Computed values

| crystal | space group | system | theory | remark | work function [eV] |
|---|---|---|---|---|---|
| Zr3MoC2N2 | Cm | (010) facet, 8.0 Å thick layer | rev-vdW-DF2 | - | 3.46 |
| CoPt2 | P-62m | (10-10) facet, 6.3 Å thick layer | r²SCAN | - | 5.23 |
| NaRhS2 | P-3m1 | (11-20) facet, 3.6 Å thick layer | GGA-PBEsol | doubtful | 4.92 |
| Zr2TaGe2 | P4/mbm | (100) facet, 10.4 Å thick layer | WC | - | 3.83 |
| Hf2Ni2Zn3 | C2/m | (100) facet, 12.3 Å thick layer | DFT-LDA | - | 3.72 |
| Mg4In3 | P63/m | (0001) facet, 10.6 Å thick layer | HISS | - | 3.78 |
| Ir2O2F3 | - | (001) film, about 11 Å thick (on the ordered crystal's own axes) | r²SCAN | - | 6.32 |
| Sr4IrPd | C2/c | (001) surface, 9.6 Å film | MS-B86bl | - | 2.42 |
| In3Ga3SSe5 | - | Pb replacing Ga (PbGa) (next to 1 In, 2 S and 1 Se) in a sheet, site fraction 1/9 | GGA-PBEsol | - | 4.95 |
| SrScAs | P4/nmm | (100) facet, 10.6 Å thick layer | MS-B86bl | - | 3.07 |
| KSrSb | P63/mmc | (10-10) facet, 20.0 Å thick layer | r²SCAN | doubtful | 3.57 |
| Ca2Ag | Pnma | (110) facet, 5.3 Å thick layer | r2SCAN+SOC | - | 2.80 |
| fluorite-type neptunium dihydride | - | (111) facet, 5.9 Å thick layer | rVV10 | not the ground state | 3.46 |
| Ta3Nb2Au | P4/mmm | (110) facet, 9.4 Å thick layer | GGA-PBEsol | - | 4.68 |
| CoAlGe | P4/nmm | (100) facet, 7.8 Å thick layer | SOGGA | doubtful: the differences between the cells may be largely numerical noise or rounding | 4.75 |
| LaAuAs | P3m1 | (11-20) facet, 8.8 Å thick layer | HISS | - | 4.26 |
| MgPt3O8 | R-3m | sheet, 1 layer | r2SCAN+rVV10 | - | 7.63 |
| BaPtAuBiSb | P21/m | (010) facet, 4.8 Å thick layer | r²SCAN | - | 3.16 |
| BaPdGe3 | I4mm | (100) surface, 4.5 Å film | r2SCAN+SOC | - | 3.67 |
| HfCrSi | Pnma | (001) surface, 11.7 Å film | GGA-PBEsol | - | 4.27 |
| BaLaZn2Si2 | P-3m1 | (11-20) facet, 6.4 Å thick layer | GGA-PBEsol | - | 3.45 |
| Cu3BiSe4 | Pmn21 | (110) surface, 10.4 Å film | r2SCAN+D3(BJ)+SOC | - | 5.05 |
| Pd2AsTe | P21/c | (010) facet, 9.7 Å thick layer | HSE | - | 5.04 |
| Ca3PtGa3Sn2 | P-62m | (10-10) facet, 18.7 Å thick layer | v2-sregTM | - | 3.38 |